DFT results

formula, space group, case, method, averaged surface energy E_surf [J/m^2], average isotropic surface stress (positive = tensile) [N/m]
tetragonal AsCuIn₂Se₂ (101) surface, I4̄m2, "Se-terminated, with In beneath and, on the other side, In-terminated, with As beneath", r²SCAN+rVV10, 0.67, 0.4
orthorhombic FeHfP (100) surface, Pnma, "terminated by half a plane of Hf, with Hf beneath and, on the other side, terminated by half a plane of Hf, with Fe beneath", r2SCAN, 2.39, 0.9